{"formula": "triclinic O11Pd4Sr4", "sg": "#1", "xc": "r2SCAN meta-GGA", "elastic constant (C44) [GPa]": 41.6, "elastic constant (C55) [GPa]": 48.4, "elastic constant (C66) [GPa]": 68.6, "elastic constant (C14) [GPa]": -0.9, "elastic constant (C15) [GPa]": -1.6, "elastic constant (C16) [GPa]": 21.3}
{"formula": "tetragonal Ga2InSe4", "sg": "#111", "xc": "r2SCAN+rVV10", "interband ε2 (3 eV)": 3.3, "interband ε2 (5 eV)": 7.6}